PBEsol on r2SCAN geometries gives the (111) coherent twin boundary in AlP (aluminium phosphide) (space group F-43m) (twin related by rotation about the plane normal, not by reflection) (remark: not checked against measurements) a fault energy per unit area of 3.1 mJ/m².

LDA on r2SCAN geometries predicts that the intrinsic stacking fault (ISF) on (111) in ZnS (zinc sulphide) (space group F-43m) (2% biaxial compressive strain in the plane) (remark: not checked against measurements) has a fault energy per unit area of 7.8 mJ/m².

LDA on r2SCAN geometries gives the (110) stacking fault in MoSi2 (molybdenum disilicide) (space group I4/mmm) (R = 1/4[1-11], in-plane biaxial strain ε = −2%) (remark: the same calculation in r2SCAN missed its lab check) a fault energy per unit area of 372 mJ/m².

LDA on r2SCAN geometries predicts that the (112) coherent twin boundary in Mo (molybdenum) (space group Im-3m) (3% compressive strain normal to the plane, including the work done against the constant normal stress) (remark: not checked against measurements) has a fault energy per unit area of 676 mJ/m².

PBEsol on r2SCAN geometries gives the I1 stacking fault on (0001) in Ge (germanium) (space group P63/mmc) (remark: not checked against measurements) a fault energy per unit area of -40.2 mJ/m².

LDA on r2SCAN geometries predicts that the antiphase boundary on (110) in CuZn (space group Pm-3m) (with a shift of 1/2[1-11]) (remark: the same calculation in r2SCAN missed its lab check) has a fault energy per unit area of 101 mJ/m².

PBEsol on r2SCAN geometries gives the (110) antiphase boundary in InAs (indium(III) arsenide) (space group F-43m) (with an in-plane translation away from the ideal structure) (remark: not checked against measurements) a fault energy per unit area of 363 mJ/m².

r2SCAN meta-GGA gives the I2 stacking fault on (0001) in Hf (space group P63/mmc) (under 2% compressive biaxial strain in the plane) (remark: not checked against measurements) a fault energy per unit area of 330 mJ/m².

LDA on r2SCAN geometries gives the (112) antiphase boundary in RuSi (ruthenium monosilicide) (space group Pm-3m) (R = 1/2[11-1], after in-plane sliding away from the ideal structure) (remark: the same calculation in r2SCAN missed its lab check) a fault energy per unit area of 1010 mJ/m².

PBEsol on r2SCAN geometries gives the (111) coherent twin boundary in Ag (elemental silver) (space group Fm-3m) (remark: not checked against measurements) a fault energy per unit area of 12.5 mJ/m².

PBEsol on r2SCAN geometries predicts that the anion-centered coherent twin boundary (CTB) on (111) in ScN (scandium mononitride) (space group Fm-3m) (remark: not checked against measurements) has a fault energy per unit area of 1337 mJ/m².

r2SCAN with an RPA correction predicts that the intrinsic stacking fault (ISF) on (111) in GaSb (gallium antimonide) (space group F-43m) has a fault energy per unit area of 42.5 mJ/m².